First-principles data

crystal & symmetry & system & theory & remark & result \\
\hline
tetragonal GeMg$_{2}$O$_{4}$ & I4$_{1}$/amd & Ni$_{Mg}$ defect, substitution level 1/8 & GGA-PBEsol & - & total spin moment m$_{s}$ of the cell 1.999 μB; maximum atom-resolved spin moment 1.517 μB; median ħω of optical transitions 10.06 eV \\
monoclinic Br$_{6}$Hg$_{3}$Se$_{2}$Zr & P2$_{1}$/c & Al$_{Hg}$ defect (site 1 of 2), 16.7% Al substitution & r²SCAN+rVV10 & - & total spin moment m$_{s}$ of the cell 1 μB; maximum atom-resolved spin moment 0.631 μB \\
trigonal Ho2CN2O2 & P-3m1, trigonal & lutetium atom occupying a holmium lattice site, substitution level 1/8 & HSE & - & total spin moment m$_{s}$ of the cell 28 μB; maximum atom-resolved spin moment 3.939 μB \\
orthorhombic Cu$_{2}$S$_{4}$SnZn & Pmn2$_{1}$ & Ta$_{Sn}$ defect, substitution level 1/4 & r²SCAN & - & total spin moment m$_{s}$ of the cell 0.926 μB; maximum atom-resolved spin moment 0.505 μB \\
Mg2AlBiO6 & R3 & neutral Mg vacancy (site 2 of 2), 40-atom cell & mBEEF & - & total spin moment m$_{s}$ of the cell 2 μB; maximum atom-resolved spin moment 0.381 μB \\
cubic O$_{3}$SrTi & - & Ir$_{Sr}$ defect, substitution level 1/8 & GGA-PBEsol & doubtful: the cell's symmetry or starting geometry may have kept it from a lower structure & total spin moment m$_{s}$ of the cell 3 μB; maximum atom-resolved spin moment 2.316 μB \\
CdI2-type S$_{2}$Si & - & Ru$_{Si}$ defect, substitution level 1/9 & r²SCAN+D3(BJ)+SOC & - & total spin moment m$_{s}$ of the cell 1.98 μB; maximum atom-resolved spin moment 1.222 μB; largest single-atom μ$_{orb}$ (magnitude) 0.145 μB \\
2H-Te$_{2}$W & - & Sn$_{Te}$ defect, substitution level 1/16 & LDA & - & total spin moment m$_{s}$ of the cell 0.003 μB; maximum atom-resolved spin moment 0.000 μB \\